First-principles data

adsorbed CHCHCHCHCHCH on the Al-terminated γ-TiAl(110) surface / RPBE//rev-vdW-DF2 (remark: the same calculation in rev-vdW-DF2 missed its lab check) / ΔEf [CH4(g)/H2(g) reference]: 8.50 eV